First-principles data

With DFT-r2SCAN, we obtain for WNbB (Cmcm, orthorhombic) a shear modulus G of 182 GPa and an E of 452 GPa.
Calculations on epsilon-Bi2O3 (Pccn) with DFT-r2SCAN yield an average surface energy of the equilibrium crystal shape of 0.28 J m-2, a surface area fraction of the dominant form on the equilibrium crystal shape of 72 %, a flatness of the Wulff polyhedron of 2.27, a particle elongation (Gibbs–Wulff construction) of 1.55, a sphericity Ψ of the equilibrium particle shape of 0.72 and a formation energy E_f of 5 nm NPs of -1.227 eV per atom.
Calculations on AgCu2Hf3 (Fd-3m, cubic) with DFT-r2SCAN yield a shear modulus G of 25 GPa and an E of 70 GPa.
Calculations on AsTeSe2 (P1, triclinic) with r2SCAN+rVV10 yield an E_f of 0.0 eV per atom.
With r2SCAN+rVV10, we obtain for NbNiF8 (P-1, triclinic) a bulk modulus K of 27 GPa.
Calculations on MgSnS2 (P21/m) with HSE06+D3 yield a mean atomic volume of 20 Å3/atom.
Calculations on SnY7N7 (P4/mmm, tetragonal) with DFT-r2SCAN yield a bulk modulus K of 133 GPa.
Calculations on AuAgPt4 (P3m1, trigonal) with DFT-r2SCAN yield a bulk modulus K of 209 GPa.
Calculations on Pt19OsNi16Co4 (121) (I4/m, tetragonal) with RPBE yield a non-dissociative N2 adsorption energy with the RPBE functional of -0.52 eV.
With DFT-r2SCAN, we obtain for Lu10Li10O19 (001) (P2_1/m, monoclinic) an E_surf of 1.1 J m-2.
With DFT-HSE06, we obtain for SnS2O8 (P-3, trigonal) a calculated bandgap energy of 5.5 eV.
Calculations on CdDyCsS3 (Cmcm, orthorhombic) with r2SCAN+rVV10 yield a bulk modulus K of 32 GPa.
Calculations on ZnY2Te4 (Pnma, orthorhombic) with DFT-HSE06 yield a calculated smallest valence-to-conduction band separation at the same k-point of 1.67 eV and a calculated band gap including spin-orbit coupling of 1.35 eV.
With r2SCAN+rVV10, we obtain for Zr2ScTe2 (001) (I4/mmm, tetragonal) an E_vac − EF of 4.2 eV.
With DFT-r2SCAN, we obtain for GaCoMn2 (Imm2, orthorhombic) a bulk modulus K of 115 GPa.
Calculations on anti-Ruddlesden–Popper Ca4As2O (I4/mmm) with r2SCAN+rVV10 yield a mean atomic volume of 22 Å3/atom.
With DFT-HSE06, we obtain for Sn2GeI6 (Fddd, orthorhombic) a calculated smallest valence-to-conduction band separation at the same k-point of 2.51 eV.
With DFT-r2SCAN, we obtain for TiZr2Ge6 (Cmcm, orthorhombic) a crystallographic density Dx of 7.01 g/cm³, a ΔE vs. competing phases of 31 meV per atom, a cohesive energy of 4.92 eV per atom and an electronic density of states at the Fermi level N(EF) of 0.26 per eV per atom.
With DFT-PBEsol, we obtain for Ta68CsS8 (P4/mmm, tetragonal) a mean atomic volume of 19 Å3/atom.
Calculations on CaSrNF (001) (Pmmn, orthorhombic) with DD-RSH-CAM, as a correction to r2SCAN yield an ionisation energy of the most stable surface (DD-RSH-CAM) of 2.27 eV and an EA (DD-RSH-CAM) of -1.22 eV.
With r2SCAN+rVV10, we obtain for W18PdS35 (10-12) (P3m1, trigonal) (remark: may be polar) an E_surf of 1.1 J m-2.
With DFT-r2SCAN, we obtain for neutral Vac_Si in Si3As2H6 (I2_13, cubic) a change in total cell magnetization due to one vacancy of 0.00 Bohr magnetons.
With DFT-r2SCAN, we obtain for ThSiS4 (I-42d, tetragonal) an E_f of -1.5 eV per atom.
With r2SCAN+U, we obtain for Sr8AlV3O16 (C2/m) a mean atomic volume of 13 Å3/atom.
Calculations on Ba3SiTeSe4 (P4/ncc, tetragonal) with DFT-HSE06 yield a calculated bandgap energy of 2.6 eV.
Calculations on Ge2TeI2 (0001) (R-3m, rhombohedral) with r2SCAN+rVV10 yield an E_surf of 0.1 J m-2.
With DFT-r2SCAN, we obtain for ordered Li2CdSn0.5Ge0.5O4 (Pm, monoclinic) a magnetic moment per atom of 0.0 μB/atom.
Calculations on Cu2B2O5 (P-1, triclinic) with r2SCAN+U+rVV10 yield a bulk modulus K of 98 GPa.
With DFT-r2SCAN, we obtain for the (01-13) surface of Nd6O7Se2 (P-3m1) (remark: on (01−13), with the saddle 0.75 eV below the gas) a r²SCAN barrier height Eb for dissociative chemisorption of gaseous H2O of 0.00 eV.
With DFT-r2SCAN, we obtain for Dy2Ca3Ge3O12 (Ia-3d, cubic) a bulk modulus K of 117 GPa.
With DFT-r2SCAN, we obtain for Ru3La2Ge3 (P4/nmm, tetragonal) a magnetic moment per atom of 0.0 μB/atom.
In experiments on Zn2SiO4 (willemite, R-3), the band gap is 5.4 eV. With DFT-HSE06, we obtain for Zn2SiO4 phase IV a calculated bandgap energy of 4.7 eV.